First-principles data

compound; case; method; remark; quadrupole coupling C_Q of ⁶⁷Zn [MHz]; field-gradient asymmetry η
InGaZnO4 (amorphous, low density, 4.75 g/cm³); "Zn atom (bonded to 4 O; 3.40 Å from the defect) at an O vacancy holding one H (charge -1; as H on metal; the missing O was bonded to 1 In and 3 Zn; nearest metals Zn at 1.7 Å, In at 2.0 Å, Zn at 2.3 Å, Zn at 3.1 Å and Zn at 3.2 Å)"; DFT (r2SCAN); "such values missed their lab check; a learned potential made the glass; it may ionize in a larger cell; metals trap two of the electrons, and in HSE06 such forms are almost never as stable as charge +1"; -20.9; 0.69